Computed values

[PBE+D3(BJ)] HfZrS2TeSe (Pm), SL with (m, n) = (1, 1): average bond length from Se to its 3 closest atoms = 2.687 Å, average bond length from Te to its 3 closest atoms = 2.885 Å
[PBE+D3(BJ)] ZrSnSe4 (P2/m): average bond length from Se to its 3 closest atoms = 2.719 Å